DFT results

The (10-11) surface of Pt2Ag3 in #166 (7.2 Å film) was studied in r²SCAN+SOC (remark: doubtful: it includes the strain energy of another functional's geometry), where its surface energy equals 1.48 J/m².